| Formula | Symmetry | System | Method | Remark | Result |
|---|---|---|---|---|---|
| ordered Hf0.5Zr0.5O2 | Pc | S_O, polar orthorhombic phase, Hf and Zr in alternate (001) planes, charge +1, spin 1/2, on the O site with 2 Hf and 1 Zr at a mean 2.11 Å, about C1 symmetry, nucleus: Hf with 6 O at 2.03 to 2.25 Å and 1 S at 2.37 Å, 2.37 Å from the atom with the most spin | DD-PBE0 on HSE06 geometries | this charge is never the stable one; the isotropic part lacks core polarization | isotropic component of the ¹⁷⁷Hf hyperfine tensor -13.6 MHz; ¹⁷⁷Hf dipolar HFC A_dip (A∥ = A_iso + 2A_dip) -0.68 MHz |
| cuprite red copper oxide | - | v_O-Zn_Cu pair, q = +1 | r2SCAN | - | mean Bader charge on 3 Cu atoms at 1.9 Å from the defect centre 0.26 e; QTAIM charge of a single O atom 2.7 Å away from the defect centre -1.14 e; mean Bader charge on 6 Cu atoms at 3.2 Å from the defect centre 0.56 e; QTAIM charge of a single O atom 3.7 Å away from the defect centre -1.10 e; mean Bader charge on 3 Cu atoms at 3.8 Å from the defect centre 0.55 e; QTAIM charge of a single Cu atom 4.1 Å away from the defect centre 0.57 e |
| wurtzite GaN | P63mc | Mn on Ga's site next to Zn on Ga's site, charge -1, spin 2, about Cs symmetry, nucleus: Ga with 4 N at 1.92 to 1.95 Å, 3.2 Å from the atom with the most spin, mean of 2 alike | r2SCAN on HSE06 geometries | - | nuclear quadrupole coupling constant (NQCC) of gallium-69 -4.20 MHz; Voronoi atomic spin population ρ 0.013 electrons |
| Bi2O2Se | I4/mmm | (001) surface, anti-ThCr2Si2-type structure, 18.4 Å slab, relaxed in the 1×1 cell, a cut that shares one atomic plane's atoms between the two sides, with O outermost on both sides, for the outermost O atom | r2SCAN | the clean faces are a reconstruction, which may need heat to form; may depend on the slab's thickness | outward displacement from the ideal bulk position -0.47 angstrom; lateral displacement relative to the bulk-terminated position 0.83 angstrom; QTAIM atomic charge -1.18 e; minimum O-Bi distance 2.191 angstrom |